Calculated properties

Q: What does DFT (PBE) give for Pd3Li (Pm-3m)?
A: The density of states within about 0.2 eV of the Fermi level is 0.986 states/eV per atom, the mean Fermi velocity is 3.084 10⁵ m/s, the shear modulus (Hill average) is 41.16 GPa, the Young's modulus (Hill average) is 111.0 GPa, the elastic constant C11 is 152.3 GPa and the elastic constant C12 is 106.8 GPa.

Task: estimate the PET-MAD-S 1.6 (machine-learned potential) result for BaSrCdAs2 (P3m1).
Answer: elastic constant C44 22.87 GPa